With r²SCAN ΔSCF on r²SCAN+rVV10 geometries, we obtain for a surface W atom (bonded to 10 W, and to C and Al of the adsorbate; 0.1 Å above the adsorbate-free surface's top heavy atom) beside intact adsorbed AlMe2(OiPr) on clean (110) surface of tungsten (0.88 nm⁻² coverage) (remark: its lab check passed, but had no case like this; at best metastable, as a reacted form is lower) a W 4f7/2 core-level binding energy (CLBE, Fermi-level reference, aligned to one measured peak) of 31.31 eV, a binding energy offset of the tungsten 4f7/2 photoemission peak from the substrate's own peak of -0.08 eV, a W 4f7/2 BE shift from the substrate line (initial-state part only) of 0.07 eV and a W 4f7/2 XPS shift due to final-state effects, measured from the substrate's own peak of -0.15 eV.